Simulation summary

Crystal  Symmetry  Case  Functional  Remark  Result
LaPdIn(10-10) slab  P-62m  6.6 Å thin film  r²SCAN  -  average nearest-neighbor distance 2.889 angstrom; slab thickness between the outermost nuclei 5.118 angstrom; minimum distance between any two atoms 2.774 angstrom
Pt3Cu4(11-20) slab  R3m  4.0 Å thin film  HISS  -  N(E) within ~0.2 eV of EF 0.469 states/eV per atom
Ni3AgAl4  P4/mmm  Fe substituting for Ni (site 1 of 2), 1 in 12  r²SCAN+rVV10  -  N(E) within ~0.4 eV of EF 0.341 states/eV per atom; spin polarization near the Fermi level 1.41 %; cell spin magnetic moment 1.677 μB; maximum site-projected spin moment 1.583 μB
MgCd4ZnTe6  P3m1  substitutional Sb impurity at the Te site (site 5 of 6), 16.7% Sb-doped  PBEsol+D3  doubtful  cell spin magnetic moment 0.174 μB; maximum site-projected spin moment 0.118 μB
Ni2Sn3  P63/mmc  -  GGA-PBEsol  -  volume 18.4 A^3/atom
Sn2Si3C4Ge(010) slab  Imm2  5.1 Å thin film  r²SCAN  -  N(E) within ~0.2 eV of EF 0.431 states/eV per atom
BaSiTe3  P-1  -  r²SCAN  -  calculated VBM–CBM gap 1.38 eV
D1a WNi4  -  -  SevenNet-l3i5 (machine-learned potential)  -  enthalpy of formation -0.14 eV atom⁻¹